Calculated properties

| Formula | Case | Theory | Remark | Result |
|---|---|---|---|---|
| bare Mo(110) | surface Mo atom (bonded to H and 10 Mo; level with the adsorbate-free surface's top heavy atom; one of 2 alike) beside reacted SiH2(NHtBu)2 (split into C8H21N2Si (on Mo) and H (on Mo)), coverage 0.65 per nm² | RPBE ΔSCF on r2SCAN+rVV10 geometries | its lab check passed, but had no case like this; other products may be lower | Mo 3d5/2 binding energy (referenced to the Fermi level, calibrated to one measured line) 227.70 eV; Mo 3d5/2 binding energy shift relative to the substrate peak -0.19 eV |
| Si(100)-(2×1), with one OH and one H on each dimer, and every OH on the same side of the row | Mo atom (in C12H31MoN4; bonded to 4 N, and to O of the surface) of reacted Mo(NtBu)2(NMe2)2 (turned into C12H31MoN4 (with H from the slab, on O)), coverage 0.42 per nm² | r2SCAN ΔSCF on r2SCAN+rVV10 geometries | its lab check passed, but had no case like this; the surface is metastable, as it has a lower form; its calibration, in a metal, may not carry over; other products may be lower; less sure, as electrons probably drifted into a level that the hole pulls down; less sure for a transition metal in a compound | BE(Mo 3d5/2) relative to E_vac of the surface prior to adsorption (single-line experimental calibration) 235.02 eV |
| Mo(110)/m-HfO2(010)/Mo(110) MIM structure with 5.6 added oxygen atoms per nm² | Mo atom (bonded to 1 Si at 2.47 Å and 12 Mo at 2.62 to 3.15 Å; bonded to the added Si; 2.3 Å into the electrode from the electrode's outer plane) at Si on Mo's site (0.4 Å into the electrode from the electrode's outer plane) in a stack | r2SCAN ΔSCF | atoms' shifts narrowly missed their lab check; one small model of the interface; includes a wider rearrangement of the stack | Mo 3d5/2 BE (vs. EF, calibrated to one measured line) 227.94 eV; Mo 3d core-level shift relative to the mean binding energy inside the defect-free electrode -0.20 eV |